With PBEsol, we obtain for NbTaGe2Sb2 (P4mm) a density of states within about 0.4 eV of the Fermi level of 0.270 states/eV per atom.
Calculations on Lu substituting for Ti in C54 TiSi2 (Fddd) (1 in 12) with HSE06 yield a density of states within about 0.4 eV of the Fermi level of 0.300 states/eV per atom.
Calculations on a neutral oxygen interstitial defect in tetragonal ZrScMg (P4/nmm) (24-atom cell) with LDA yield a density of states within about 0.4 eV of the Fermi level of 0.937 states/eV per atom.
With r2SCAN, we obtain for Zr4AsN2S (P-6m2) a density of states within about 0.4 eV of the Fermi level of 0.347 states/eV per atom.
Calculations on an arsenic-on-tellurium substitution (site 1 of 2) in trigonal Hf5S2Se6Te2 (P3m1) (1 in 6) with rev-vdW-DF2 yield a density of states within about 0.4 eV of the Fermi level of 0.165 states/eV per atom.
With HISS, we obtain for a neutral native titanium interstitial in tetragonal Ti8CO4 (P-4m2) (26-atom cell) a density of states within about 0.4 eV of the Fermi level of 0.344 states/eV per atom.
Calculations on triclinic Sn2Si5 (P1) with LDA yield a density of states within about 0.4 eV of the Fermi level of 0.091 states/eV per atom.
With PBEsol, we obtain for a neutral platinum-on-silver antisite defect (site 2 of 7) in orthorhombic Ag14PdPt (Amm2) (32-atom cell) a density of states within about 0.4 eV of the Fermi level of 0.316 states/eV per atom.
Calculations on trigonal PtZrSe2Te2 (P-3m1) with optB86b-vdW yield a density of states within about 0.4 eV of the Fermi level of 0.340 states/eV per atom.
Calculations on L12 PtFe3 with mBEEF yield a density of states within about 0.4 eV of the Fermi level of 0.890 states/eV per atom, a spin polarisation near the Fermi level of -75.93 % and a largest spin moment on one atom of 3.036 μB. Experiment gives PtFe3 (Pm-3m) an ordered moment of 2.7 μB (Cu3Au type, for Fe, 4.2 K, atomically ordered).
With PBEsol, we obtain for a neutral nitrogen vacancy (next to 1 Cr and 5 Ti) in tetragonal CrTi2CN2 (I4mm) (30-atom cell) (remark: not the ground state) a density of states within about 0.4 eV of the Fermi level of 0.426 states/eV per atom, a spin polarisation near the Fermi level of 21.29 %, a net spin moment of the cell of 10.78 μB and a largest spin moment on one atom of 1.939 μB.
With r2SCAN, we obtain for In substituting for Au in Hf4IrAu (P4/mmm) (25% In) a density of states within about 0.4 eV of the Fermi level of 0.540 states/eV per atom.
With OFR2, we obtain for rhombohedral Al5Mo (R-3c) a density of states within about 0.4 eV of the Fermi level of 0.269 states/eV per atom.
Calculations on a neutral iron-on-manganese antisite defect in tetragonal Fe3MnN4 (I-42m) (32-atom cell) with r2SCAN yield a density of states within about 0.4 eV of the Fermi level of 0.692 states/eV per atom.
With OFR2, we obtain for Co substituting for Pt in PtNi3GeSi3 (R3) (1 in 4) a density of states within about 0.4 eV of the Fermi level of 0.387 states/eV per atom.
Calculations on a gallium-on-aluminum substitution in rhombohedral AlNiPtLa (R3m) (1 in 8) with r2SCAN yield a density of states within about 0.4 eV of the Fermi level of 0.557 states/eV per atom.